According to r²SCAN ΔSCF, Ga on As's site next to a vacancy of As in zinc-blende GaAs [F-43m] (charge -1, atom: As with 4 Ga at 2.43 to 2.47 Å, 4.0 Å from the defect) (remark: such values missed their lab check; one k-point can split like atoms by about 0.3 eV) has an As 3d core-level binding energy shift from the defect-free crystal of -0.37 eV, an As 3d BE shift due to initial-state effects, relative to the perfect lattice of -0.36 eV and a ΔEB(As 3d) due to final-state effects (vs. the pristine host) of -0.01 eV.